Computed values

crystal	space group	system	theory	remark	result
SnAuAs	C2, No. 5	free carriers (electrons)	HSE06 + spin-orbit coupling	-	peak thermoelectric power factor per relaxation time at room temperature for a thermopower magnitude of 100 μV/K or more 21 ×10¹⁰ W/(m K² s)
CaSr2BN3	P4/mmm, No. 123	hole carriers	HSE06 + spin-orbit coupling	-	largest ratio of power factor to scattering time at room temperature 14 ×10¹⁰ W/(m K² s); largest ratio of power factor to scattering time at 600 K 28 ×10¹⁰ W/(m K² s); largest ratio of power factor to scattering time at 900 K 39 ×10¹⁰ W/(m K² s)
CoP2 (cobalt diphosphide)	P21/c, No. 14	free carriers (electrons)	r²SCAN + spin-orbit coupling	The undoped crystal's own electrons and holes change the coefficient by 10 μV/K or more up to 10¹⁹ per cm³ at 600 K and up to 10²⁰ at 900 K, and the second set's often at heavier doping and lower temperature too. Those values, of which some even have their sign reversed, hang on the gap, and on giving electrons and holes the same relaxation time. r2SCAN usually makes a gap too narrow. HSE06 gives these bands a gap of 0.77 eV	largest ratio of power factor to scattering time at room temperature 43 ×10¹⁰ W/(m K² s); largest ratio of power factor to scattering time at 600 K 80 ×10¹⁰ W/(m K² s); largest ratio of power factor to scattering time at 900 K 100 ×10¹⁰ W/(m K² s)
ScSbO4	Cmmm, No. 65	free carriers (electrons)	r²SCAN + spin-orbit coupling	-	largest ratio of power factor to scattering time at room temperature 2.6 ×10¹⁰ W/(m K² s); largest ratio of power factor to scattering time at 600 K 7.4 ×10¹⁰ W/(m K² s); largest ratio of power factor to scattering time at 900 K 15 ×10¹⁰ W/(m K² s)
ZnCa2O3	Immm, No. 71	hole carriers	HSE06 + spin-orbit coupling	-	largest ratio of power factor to scattering time at room temperature 56 ×10¹⁰ W/(m K² s); largest ratio of power factor to scattering time at 600 K 85 ×10¹⁰ W/(m K² s); largest ratio of power factor to scattering time at 900 K 92 ×10¹⁰ W/(m K² s)
K2CuNbSe4	Fddd	holes	HSE06 + spin-orbit coupling	-	largest ratio of power factor to scattering time at room temperature 11 ×10¹⁰ W/(m K² s); largest ratio of power factor to scattering time at 600 K 30 ×10¹⁰ W/(m K² s); largest ratio of power factor to scattering time at 900 K 44 ×10¹⁰ W/(m K² s)
Cs2N3Br	P4/mbm, No. 127	hole carriers	HSE06 + spin-orbit coupling	-	largest ratio of power factor to scattering time at room temperature 6.7 ×10¹⁰ W/(m K² s); largest ratio of power factor to scattering time at 600 K 11 ×10¹⁰ W/(m K² s); largest ratio of power factor to scattering time at 900 K 13 ×10¹⁰ W/(m K² s)
NbAgS3	Cmcm, No. 63	hole carriers	r²SCAN + spin-orbit coupling	The undoped crystal's own electrons and holes change the coefficient by 10 μV/K or more up to 10¹⁹ per cm³ at 300 K, up to 10²⁰ at 600 K and up to 10²⁰ at 900 K, and the second set's often at heavier doping and lower temperature too. Those values hang on the overlap, and on giving electrons and holes the same relaxation time. r2SCAN can close a real gap. HSE06 gives these bands a gap of 0.29 eV	peak thermoelectric power factor per relaxation time at 900 K for a thermopower magnitude of 100 μV/K or more 21 ×10¹⁰ W/(m K² s)